## gas-phase electron-impact dissociative ionization TiCl(NH₂)₃ + e⁻ → NH₂⁺ + TiCl(NH₂)₂ + 2e⁻
r2SCAN-D4//ωB97X-D3(BJ) results
remark: not checked against measurements
thermodynamic threshold energy at 0 K: 14.70 eV